We ran PBEsol on r2SCAN+rVV10 geometries on bismuth- and potassium-codoped perovskite CaTiO3, 1 Bi and 1 K for Ca per 8 formula units (lowest arrangement found, stress-free, space group Pmm2, pseudocubic axes a ≤ b ≤ c) (remark: not checked against measurements; functionals give different space groups) and found that its mean Ca Born charge Z* parallel to a is 2.54 e, its bb component of the Born effective charge tensor averaged over Ca sites is 2.56 e, its average Born effective charge of Ca along the c axis is 2.59 e, its mean Bi Born charge Z* parallel to a is 4.35 e, its bb component of the Born effective charge tensor averaged over Bi sites is 4.95 e and its average Born effective charge of Bi along the c axis is 4.16 e.